Calculated properties

r2SCAN meta-GGA run on wurtzite BeO with 41.7% Zn on the cation sublattice, fully relaxed, single Be28Zn20O48 SQS (remark: not checked against measurements) finished: static dielectric constant perpendicular to c at fixed strain = 8.93, ε_∥(0) for E ∥ c at fixed strain = 9.17, ε_∞ perpendicular to c = 3.42, out-of-plane optical dielectric constant (parallel to c) = 3.50
r2SCAN+rVV10 run on Zn-Ti co-doped wurtzite GaN with 16.7% Zn and 16.7% Ti on the cation sites, (0001) film, equibiaxial strain -2%, one SQS realization, cell contents Ga32Zn8Ti8N48 (remark: not checked against measurements) finished: static dielectric constant perpendicular to c at fixed strain = 10.92, ε_∥(0) for E ∥ c at fixed strain = 12.50
DFT (PBEsol) run on Zn-Hf co-doped wurtzite AlN with 8.33% Zn and 8.33% Hf on the cation sites, (0001) film, equibiaxial strain -2%, one SQS realization, cell contents Al40Zn4Hf4N48 (remark: not checked against measurements) finished: static dielectric constant perpendicular to c at fixed strain = 8.86, ε_∥(0) for E ∥ c at fixed strain = 11.52
r2SCAN+rVV10 run on zirconium-doped wurtzite Al0.75Sc0.25N (6.25% of the cation sites) with 2.08% compensating cation vacancies, (0001) film, equibiaxial strain -1%, one SQS realization, cell contents Al32Sc12Zr3N48 (remark: not checked against measurements) finished: static dielectric constant perpendicular to c at fixed strain = 9.53, ε_∥(0) for E ∥ c at fixed strain = 14.51
r2SCAN+rVV10 run on wurtzite Al0.67Sc0.33N with Ca on 4.17% of the cation sites and O on 4.17% of the anion sites, fully relaxed, single Al30Sc16Ca2N46O2 SQS finished: static dielectric constant perpendicular to c at fixed strain = 9.56, ε_∥(0) for E ∥ c at fixed strain = 14.35
DFT-LDA run on Ca-Si co-doped wurtzite AlN with 16.7% Ca and 16.7% Si on the cation sites, (0001) film, equibiaxial strain +2%, one SQS realization, cell contents Al32Ca8Si8N48 (remark: not checked against measurements) finished: static dielectric constant perpendicular to c at fixed strain = 10.00, ε_∥(0) for E ∥ c at fixed strain = 11.16
r2SCAN+rVV10 run on wurtzite GaN with Gd on 33.3% of the cation sites, (0001) film at -2% biaxial strain, one quasi-random Ga32Gd16N48 cell (remark: not checked against measurements) finished: static dielectric constant perpendicular to c at fixed strain = 11.97, ε_∥(0) for E ∥ c at fixed strain = 13.83
DFT (PBEsol) run on wurtzite Al0.83Sc0.17N with 2.08% Lu on the cation sublattice, fully relaxed, single Al39Sc8LuN48 SQS finished: static dielectric constant perpendicular to c at fixed strain = 9.25, ε_∥(0) for E ∥ c at fixed strain = 11.71